Computed values

compound & space group & case & experimental value & method & remark & result \\
\hline
AgCdO₂ & P1̄, No. 2 & temperature: 300, grain: 20 & - & Boltzmann equation in r²SCAN & - & average lattice thermal conductivity at 300 K from the Boltzmann transport equation with r2SCAN 6.65 W/m-K; lattice contribution to the thermal conductivity along the least conducting axis at 300 K, calculated by solving the BTE with the r²SCAN functional 4.99 W/m-K; r2SCAN Boltzmann-transport lattice thermal conductivity anisotropy (highest/lowest direction) at 300 K 1.79; ⟨Γ/ω⟩ (phonon BTE, r2SCAN, 300 K) 2.04 %; Wigner coherence term as a fraction of the total lattice thermal conductivity at 300 K (r2SCAN, Boltzmann transport) 2.50 %; average lattice thermal conductivity at 300 K for a grain size of 20 nm (r2SCAN) 2.72 W/m-K \\
Mg₆NiO₈ (210) & Fm3̄m, No. 225 & no spin & - & r²SCAN+U & may be polar & surface energy 1.92 J m⁻² \\
Hf₄N₅Ta (001) & I4/m, No. 87 & - & - & r²SCAN & - & surface energy 1.56 J m⁻² \\
B₄Ir₆Sr & P6/mmm, No. 191 & - & - & r²SCAN & - & G-modulus 111.7 GPa; tensile modulus 289 GPa \\
GaIn₂P₃ (101) & I4̄m2, No. 119 & - & - & r²SCAN & may be polar & surface energy 1.03 J m⁻² \\
beta-GaO(OH) & Pmn21 & - & - & Boltzmann equation in r²SCAN & - & Wigner coherence term as a fraction of the total lattice thermal conductivity at 300 K (r2SCAN, Boltzmann transport) 1.79 %; r2SCAN Boltzmann-transport lattice thermal conductivity anisotropy (highest/lowest direction) at 300 K 1.74; lattice contribution to the thermal conductivity along the least conducting axis at 300 K, calculated by solving the BTE with the r²SCAN functional 9.86 W/m-K; ⟨Γ/ω⟩ (phonon BTE, r2SCAN, 300 K) 1.72 %; Tr(κ_L)/3 (r2SCAN, T = 300 K) 12.5 W/m-K \\
Cl₈MgRb₆ & Fm3̄m, No. 225 & - & - & r²SCAN & - & G-modulus 9 GPa; tensile modulus 23 GPa \\
AlN (aluminium nitride) & - & start: r²SCAN & band gap 6.2 eV (wurtzite, 300 K, direct) & G0W0@r²SCAN & - & smallest direct energy gap from single-shot GW with r²SCAN orbitals and eigenvalues 6.37 eV; E_g,dir − E_g (G0W0 on r2SCAN) 0.00 eV \\
S₄Sc₂Sr & Pnma, No. 62 & - & - & HSE06 & - & calculated E_gap 2.29 eV \\
InTcZr₂ & Fm3̄m, No. 225 & - & - & r²SCAN & - & magnetic moment per atom 0.00 μ_B/atom \\
Ca₂CuMg₂P₃ & P6₃/mmc, No. 194 & - & - & r²SCAN+rVV10 & - & bulk elastic modulus 69 GPa \\
CuPt-ordered Ga₀.₅Al₀.₅As & R3m, No. 160 & - & - & HSE06, on the structure from r²SCAN+rVV10 & - & optical dielectric constant ε_∞ calculated with HSE06 9.36 \\
Cu₄MoSi₃ & P4/mmm, No. 123 & - & - & r²SCAN, from the Fermi surface & - & average plasma frequency ω_p 4.74 eV \\
AuCd-type MoPt (101) & - & - & - & r²SCAN & - & surface energy 2.90 J m⁻² \\
BaCdO₂ & Pnma, No. 62 & - & - & r²SCAN & - & ε_∞ 4.65; frequency of the lowest Γ-point optical mode 51 1/cm; highest Γ-point phonon frequency including LO–TO splitting 483 1/cm \\
wurtz-stannite Ag₂CdS₄Sn & - & - & - & r²SCAN & - & magnetic moment per atom 0.00 μ_B/atom \\
Dy₃GaO₆ & Cmc2₁, No. 36 & - & - & r²SCAN0 & - & ε_s 12.4 \\
Zr3HgO & Cmcm & (130) surface & - & r²SCAN+rVV10 & - & work function 3.79 eV \\
marcasite-type ruthenium diphosphide & Pnnm, No. 58 & - & - & r²SCAN & - & magnetic moment per atom 0.00 μ_B/atom \\
monoclinic indium orthotantalate & - & temperature: 300, grain: 20, mass of: Ta, mass: 114.8 & - & Boltzmann equation in r²SCAN, with Ta's mass set to 114.8 & - & Tr(κ_ph)/3 at T = 300 K from the phonon Boltzmann equation at the r2SCAN level, with one atomic species assigned a different mass 12.57 W/m-K; largest principal value of the r2SCAN BTE lattice thermal conductivity tensor at 300 K with the mass of one element artificially altered 15.70 W/m-K; smallest principal component of the lattice thermal conductivity tensor at 300 K from the Boltzmann transport equation with r²SCAN and a modified mass for one element 9.29 W/m-K; κ_L,max/κ_L,min at 300 K (r²SCAN, BTE, mass of one element modified) 1.69; direction-averaged κ_L at 300 K without isotope scattering (r2SCAN phonon BTE, modified atomic mass for one element) 12.58 W/m-K; mean phonon Γ/ω at 300 K (r2SCAN BTE, atomic mass of one species altered) 1.43 % \\
Y₂O₂(CN₂) (yttrium oxide carbodiimide) & P3̄m1, No. 164 & - & - & HSE06 & - & calculated direct band gap 5.20 eV \\
Bi₂GeTe₄ & R3̄m, No. 166 & - & density 7.54 g/cm³ (hexagonal, experimental density) & vdW-DF3-opt2 & - & ρ 7.35 g cm⁻³; energy relative to competing phases 4 meV atom⁻¹ \\
cubic BAs & F-43m & (211) surface & - & r²SCAN & may be polar & surface energy 1.91 J m⁻² \\
GaSbTeZn & R3m, No. 160 & - & - & HSE06+D3 & - & E_form -0.33 eV/atom \\
HfO₁₂Si₄Sn & C2/c, No. 15 & - & - & r²SCAN & - & E_form -2.90 eV/atom \\
La3AlO6 & Cmc21 & - & - & r²SCAN & - & mean sound velocity (Debye average) 3.26 km/s; fastest elastic wave speed in any crystal direction 6.37 km/s; lowest elastic wave velocity along any direction 2.46 km/s; Z_ac (polycrystalline) 33.1 MRayl; Cahill minimum thermal conductivity κ_min at 300 K 0.91 W/m-K \\
CN₃Sn₄Zr₈ & P3̄m1, No. 164 & - & - & r²SCAN & - & average volume per atom 17.5 Å³/atom \\
GeMgNa₂O₄ & Pc, No. 7 & - & - & at 0 K, r²SCAN & - & largest component of the clamped Pockels tensor 1.20 pm/V; highest ratio of constant-strain n³r to relative permittivity along the field 0.85 pm/V; constant-strain EO figure of merit n³r in the most favorable direction 5.0 pm/V \\
Au₃K₂P₂Rb & R3̄m, No. 166 & - & - & r²SCAN+rVV10 & - & ρ 6.42 g cm⁻³; energy relative to competing phases -13 meV atom⁻¹; cohesive energy (E_coh) 3.21 eV/atom \\
Cd₃Dy₂Ni₂ & Cmmm, No. 65 & - & - & r²SCAN & - & E_form -0.36 eV/atom \\
Au₈Mn & I4/mmm, No. 139 & - & - & r²SCAN+rVV10 & - & magnetic moment per atom 0.00 μ_B/atom \\
Rh₃Sb & Pm3̄m, No. 221 & - & - & r²SCAN & - & E_form -0.27 eV/atom \\